Simulation summary

Task: estimate the PBEsol+D3 result for P_Cl× in Ba₂PCl (No. 166) (pure-element reservoirs, 28-atom supercell) (remark: doubtful: it includes the strain energy of another functional's geometry).
Answer: formation energy 4.41 eV

Task: estimate the r²SCAN result for Oᵢ× in Sc₄AlN₅ (No. 166) (pure-element reservoirs, 40-atom supercell).
Answer: formation energy 0.75 eV

Task: estimate the LDA result for Ge_Si× (site 2 of 2) in GeSi₅N₈ (No. 82) (pure-element reservoirs, 28-atom supercell) (remark: doubtful: it includes the strain energy of another functional's geometry).
Answer: formation energy 2.52 eV

Q: What does GGA-PBEsol give for a neutral O interstitial in Hf5CN4 (R-3m) (30-atom cell, from the pure elements)?
A: The formation energy is -0.52 eV.

Task: estimate the r²SCAN result for V_O× (next to 1 Ru and 2 Ti) in RuTiO₄ (No. 113) (pure-element reservoirs, 24-atom supercell).
Answer: formation energy 3.16 eV

Q: What does MACE-MPA-0 (machine-learned potential) give for Pd_Ir× in PdIrGe (No. 129) (pure-element reservoirs, 24-atom supercell)?
A: The formation energy is -0.73 eV.

Task: estimate the GGA-PBE result for Liᵢ× in TaLaBa₂O₆ (No. 148) (pure-element reservoirs, 30-atom supercell) (remark: doubtful: it includes the strain energy of another functional's geometry).
Answer: formation energy 2.14 eV

Q: What does GGA-PBEsol give for V_Ba× in TiZrBa₂O₆ (No. 225) (pure-element reservoirs, 40-atom supercell)?
A: The formation energy is 8.83 eV.

Task: estimate the rSCAN result for V_Re× (site 2 of 2) in C14 Laves phase Re₂Zr (Zr-rich limit, 36-atom supercell) (remark: doubtful: it includes the strain energy of another functional's geometry).
Answer: formation energy 2.85 eV

Q: What does LDA give for V_As× in CuAu-ordered Ga₂AsSb (biaxially strained by +2.4% in the (001) plane, supercell of 32 atoms, pure-element chemical potentials) (remark: doubtful: it includes the strain energy of another functional's geometry)?
A: The formation energy is 3.34 eV.

Task: estimate the SevenNet-0 (machine-learned potential) result for a neutral B-on-As antisite (site 4 of 5) in Ga3B2As5 (Cm) (30-atom cell, from the pure elements).
Answer: formation energy 2.63 eV

Task: estimate the GGA-PBE result for V_O× (site 4 of 5) in TaPb₂AlO₆ (No. 25) (pure-element reservoirs, 40-atom supercell) (remark: doubtful: it includes the strain energy of another functional's geometry).
Answer: formation energy 5.58 eV

Task: estimate the MACE-MPA-0+D3(BJ) (machine-learned potential) result for V_Mg× in CdI2-type magnesium dibromide (biaxially strained by -0.5% in the (0001) plane, supercell of 27 atoms, bromine-rich).
Answer: formation energy 0.16 eV

Task: estimate the r²SCAN result for V_As× (site 1 of 4) in AlGa₃As₄ (No. 156) (pure-element reservoirs, 32-atom supercell).
Answer: formation energy 4.19 eV

Task: estimate the GGA-PBEsol result for Nᵢ× in Pt (platinum) (pure-element reservoirs, 27-atom supercell).
Answer: formation energy 2.38 eV

Task: estimate the vdW-DF result for Hᵢ× in WMoSe₄ (No. 187) (pure-element reservoirs, 24-atom supercell) (remark: doubtful: it includes the strain energy of another functional's geometry).
Answer: formation energy 1.22 eV

Task: estimate the r²SCAN result for Siᵢ× in RuLaSi (No. 129) (pure-element reservoirs, 24-atom supercell) (remark: doubtful: it includes the strain energy of another functional's geometry).
Answer: formation energy 1.46 eV

Q: What does GGA-PBEsol give for a neutral Cu vacancy in Cu2TlTe2 (I4/mmm) (25-atom cell, from the pure elements)?
A: The formation energy is 0.45 eV.

Task: estimate the GGA-PBEsol result for V_O× (next to 2 Si and 1 Zn) in ZnMgSi₂O₆ (No. 146) (pure-element reservoirs, 40-atom supercell).
Answer: formation energy 5.53 eV

Q: What does PW91 give for Alᵢ× in Al₃GaB₂N₆ (No. 8) (pure-element reservoirs, 36-atom supercell) (remark: doubtful: it includes the strain energy of another functional's geometry)?
A: The formation energy is 1.94 eV.

Task: estimate the PBE+D3 result for V_Si× in ZnMgSiO₄ (No. 24) (pure-element reservoirs, 28-atom supercell) (remark: doubtful: it includes the strain energy of another functional's geometry).
Answer: formation energy 13.23 eV

Q: What does GGA-PBE give for V_N× in Ge₂N₂O (No. 8) (pure-element reservoirs, 30-atom supercell)?
A: The formation energy is 2.51 eV.

Task: estimate the BLYP+D3(BJ) result for V_S× (site 1 of 2) in Sn₃S₂Se₄ (No. 156) (pure-element reservoirs, 36-atom supercell) (remark: doubtful: it includes the strain energy of another functional's geometry).
Answer: formation energy 1.84 eV

Task: estimate the PET-OMat-S (machine-learned potential) result for a neutral Al vacancy (site 1 of 6) in Al6N5P (P3m1) (36-atom cell, from the pure elements) (remark: doubtful: the cell isn't fully relaxed).
Answer: formation energy 6.47 eV

Q: What does GGA-PBE give for Fᵢ× in Si (elemental silicon) (pure-element reservoirs, 32-atom supercell) (remark: doubtful: it includes the strain energy of another functional's geometry)?
A: The formation energy is -1.28 eV.

Task: estimate the LDA result for a neutral Ti vacancy (site 1 of 3) in Ba2SrTi3O9 (P4mm) (30-atom cell, from the pure elements) (remark: doubtful: it includes the strain energy of another functional's geometry).
Answer: formation energy 15.57 eV

Task: estimate the r²SCAN result for a neutral Ru vacancy in V2MoRu (Fm-3m) (32-atom cell, from the pure elements).
Answer: formation energy 4.00 eV

Task: estimate the r²SCAN result for a neutral Li interstitial in Li (Fm-3m) (36-atom cell, from the pure elements).
Answer: formation energy 0.74 eV

Q: What does PET-MAD-S 1.6 (machine-learned potential) give for V_Te× in Mg₃CdS₃Te (No. 156) (pure-element reservoirs, 32-atom supercell)?
A: The formation energy is 3.29 eV.

Task: estimate the PBE+D3(BJ) result for a neutral Te vacancy (site 3 of 3) in Sb2Te3 (Pnma) (40-atom cell, Te-rich).
Answer: formation energy 1.43 eV

Task: estimate the optB88-vdW result for a neutral Se vacancy (site 2 of 8) in TaNb3Se8 (P3m1) (36-atom cell, from the pure elements) (remark: doubtful: it includes the strain energy of another functional's geometry).
Answer: formation energy 2.71 eV

Q: What does PET-MAD-S 1.6 (machine-learned potential) give for V_Nb× in cubic NbBaO₃ (pure-element reservoirs, 40-atom supercell)?
A: The formation energy is 2.41 eV.